Simulation summary

Q: What does optB86b-vdW give for a bilayer of α-In2Se3-type In2S3 (fourfold side up) on α-In2Se3-type In2S3 (fourfold side down) in AbBcA AcBbA stacking (1 GPa pressure applied perpendicular to the layers, first letter is the lowest site, anion sites in capitals) (remark: not checked against measurements; a layer's own planes slip at some shifts, so it may keep its form only by symmetry)?
A: The energy (enthalpy) relative to AbBcA BaCcB stacking is 164.01 meV per unit cell and the vertical distance between the nearest atomic planes of adjacent layers is 3.499 Å.